Simulation summary

compound, space group, case, method, remark, substitutional energy [eV]
HfGe3Si2N8, "C2/m, No. 12", "P replacing N (P_N) (next to 1 Ge, 1 Hf and 2 Si), site fraction 1/16", HSE, doubtful: it includes the strain energy of another functional's geometry, 3.5